First-principles data

With GGA-PBEsol, we obtain for AuAlTiSe4 (I-4) (remark: without LO-TO splitting) a highest-frequency Γ mode without LO–TO splitting of 343 1/cm.
With rVV10, we obtain for trigonal VHf2Se6 (P-31m) (remark: without LO-TO splitting) a highest-frequency Γ mode without LO–TO splitting of 229 1/cm.
With MEAM (force field), we obtain for L10 NiFe (+1.5% uniaxial strain along [110]) (remark: without LO-TO splitting) a highest-frequency Γ mode without LO–TO splitting of 262 1/cm.
Calculations on rhombohedral Cs3RhF6 (R-3) with PET-MAD-S 1.6 (machine-learned potential) (remark: without LO-TO splitting) yield a highest-frequency Γ mode without LO–TO splitting of 515 1/cm.
Calculations on trigonal TiW2CrCo8 (P3m1) with MACE-MPA-0 (machine-learned potential) (remark: without LO-TO splitting) yield a highest-frequency Γ mode without LO–TO splitting of 340 1/cm.
With PET-MAD-S 1.6 (machine-learned potential), we obtain for PbMo6C3Ge4 (R3m) (remark: without LO-TO splitting) a highest-frequency Γ mode without LO–TO splitting of 893 1/cm.
With DFT-LDA, we obtain for cubic LiAg2 (Fd-3m) (remark: without LO-TO splitting) a highest-frequency Γ mode without LO–TO splitting of 299 1/cm.
With SevenNet-0 (machine-learned potential), we obtain for hexagonal ZnAgSb (P6_3mc) (remark: doubtful: it relaxed to a cell whose proportions differ from the given one's by over 8%; without LO-TO splitting) a highest-frequency Γ mode without LO–TO splitting of 140 1/cm.
Calculations on Cs2Li2ZrSe4 (C222) with GGA-PBEsol (remark: without LO-TO splitting) yield a highest-frequency Γ mode without LO–TO splitting of 404 1/cm.
With GFN1-xTB (tight binding), we obtain for Ga4P2AsSb (P3m1) (remark: without LO-TO splitting) a highest-frequency Γ mode without LO–TO splitting of 333 1/cm.
With PET-MAD-S 1.6+D3(BJ) (machine-learned potential), we obtain for C12H12S4 (P21/c) (at 2 GPa) (remark: doubtful: the cell isn't fully relaxed; without LO-TO splitting) a highest-frequency Γ mode without LO–TO splitting of 3122 1/cm.
With GGA-PBEsol, we obtain for orthorhombic WTiPt2 (Cmmm) (remark: without LO-TO splitting) a highest-frequency Γ mode without LO–TO splitting of 264 1/cm.
With r2SCAN+D3(BJ), we obtain for orthorhombic C5H5Br2N (Pca2_1) (remark: without LO-TO splitting) a highest-frequency Γ mode without LO–TO splitting of 3223 1/cm.
With PET-OMat-S (machine-learned potential), we obtain for orthorhombic Ce2YMn4Sn4 (Immm) (remark: without LO-TO splitting) a highest-frequency Γ mode without LO–TO splitting of 215 1/cm.
With GGA-PBEsol, we obtain for BaZn2Si (Pmmn) (remark: without LO-TO splitting) a highest-frequency Γ mode without LO–TO splitting of 261 1/cm.
Calculations on PdAuSn6 (R-3) with SevenNet-0 (machine-learned potential) (remark: without LO-TO splitting) yield a highest-frequency Γ mode without LO–TO splitting of 152 1/cm.
With GGA-PBEsol, we obtain for orthorhombic Ag9Pt (Pmmm) (remark: without LO-TO splitting) a highest-frequency Γ mode without LO–TO splitting of 179 1/cm.
Calculations on triclinic C4H5BrIN3 (P-1) with PET-MAD-S 1.6+D3(BJ) (machine-learned potential) (remark: without LO-TO splitting) yield a highest-frequency Γ mode without LO–TO splitting of 3501 1/cm.
Calculations on orthorhombic TiTaCu5Pt (Pmm2) with PET-OMat-S (machine-learned potential) (remark: without LO-TO splitting) yield a highest-frequency Γ mode without LO–TO splitting of 263 1/cm.
With GGA-PBEsol, we obtain for InAsS4 (I-4) (remark: without LO-TO splitting) a highest-frequency Γ mode without LO–TO splitting of 399 1/cm.
Calculations on rhombohedral MgPbSSe (R3m) with GGA-PBEsol (remark: without LO-TO splitting) yield a highest-frequency Γ mode without LO–TO splitting of 231 1/cm.
Calculations on hexagonal RbYbSe2 (P6_3/mmc) with PET-OMat-S (machine-learned potential) (remark: without LO-TO splitting) yield a highest-frequency Γ mode without LO–TO splitting of 191 1/cm.
Calculations on CaCu4Sb12 (Im-3) with GGA-PBEsol (remark: without LO-TO splitting) yield a highest-frequency Γ mode without LO–TO splitting of 182 1/cm.
With GGA-PBEsol, we obtain for trigonal Ga2In2As3Sb (P3m1) (remark: without LO-TO splitting) a highest-frequency Γ mode without LO–TO splitting of 248 1/cm.